Computed values

At the r2SCAN+rVV10 level, GeS (germanium monosulfide) (space group Cmcm, no. 63) shows a heat of formation of -0.2 eV per atom. In experiments on GeS (orthorhombic, Pnma), the formation enthalpy is -69 kJ/mol.

At the Boltzmann equation in r2SCAN level, La3BiO6 (space group I213, no. 199) (temperature: 300) shows a lattice thermal conductivity (κxx + κyy + κzz)/3 at room temperature (r2SCAN, BTE) of 1.71 W m-1 K-1, a lattice thermal conductivity along the least conductive direction at room temperature (r2SCAN) of 1.71 W m-1 K-1, a ratio of the largest to the smallest principal lattice thermal conductivity at room temperature calculated with r2SCAN of 1, a r2SCAN average phonon linewidth-to-frequency ratio at room temperature of 5.3 % and an off-diagonal share of the lattice thermal conductivity at room temperature from r2SCAN Boltzmann transport of 36.59 %.

At the perturbation theory (r2SCAN) level, Ag2BeSiTe4 (space group I-4, no. 82) shows an ε∞ (AMSET input) of 9.0.

According to r²SCAN, Ra5Nb4O15 (space group P-3m1) has a κph,a (300 K, r2SCAN BTE) of 1.63 W m-1 K-1, a κL along b at room temperature (r2SCAN, phonon BTE) of 1.63 W m-1 K-1, a c-axis phonon thermal conductivity κph at room temperature (Boltzmann transport equation, r²SCAN meta-GGA) of 1.17 W m-1 K-1, a MFP below which phonons contribute 50% of κ_lat at room temperature (r²SCAN, BTE) of 8.5 nm, a κL (avg., isotopically pure, 300 K, r2SCAN-BTE) of 1.48 W m-1 K-1 and a four-phonon scattering rate of heat-carrying phonons normalized to their total rate at room temperature (Boltzmann equation, r2SCAN functional) of 18.2 %.

At the r²SCAN level, Sc2MgRh5B2 (space group P4/mbm, no. 127) shows a V/N of 13 Å³/atom.

According to r²SCAN, YPt2Si (space group Pnma, no. 62) has a magnetic moment of 0.0 μB/atom.

According to r2SCAN+U, NiGe(BO3)2 (space group R-3) (remark: the magnetic order is undecided) has a magnetic moment of 0.2 μB/atom.

At the r²SCAN level, Ca2ZnGa3 (space group Cm) shows a heat of formation of -0.6 eV per atom.

At the r2SCAN+rVV10 level, Zn4TlP3 (space group R-3m, no. 166) shows a K0 of 59 GPa.

According to HSE06, MgSnN2 (space group Pna21) has a V/N of 14 Å³/atom.

At the r²SCAN level, CrB-type HfAl (space group Cmcm) shows a V/N of 19 Å³/atom.

According to G0W0@r2SCAN, with spin-orbit coupling where it matters, at 300 K, LiBS2 (lithium metathioborate) (space group I-42d, no. 122) (start: r²SCAN, carriers: holes) has a m*_DOS (holes, G0W0) of 0.51 mₑ.

At the r2SCAN+U with the gap of HSE06, with independent particles level, AgFe2V3O12 (space group P-1) shows an optical constant k of the film at 248 nm of 0.88 and a 248 nm refractive index (RI) of the film of 2.45.

According to r2SCAN+rVV10, AgSbS16F6 (space group C2/c) has a heat of formation of -0.8 eV per atom.

At the r²SCAN level, Mo3P (trimolybdenum phosphide) (space group I-42m, no. 121) shows an ω_max(Γ) without LO-TO splitting of 427 cm⁻¹, a min. optical phonon freq. of 67 cm⁻¹ and a root-mean-square vibrational frequency of 239 cm⁻¹.

At the HSE06 level, SnGe2O6 (space group P42/mnm, no. 136) shows a calculated E_gap of 3.3 eV.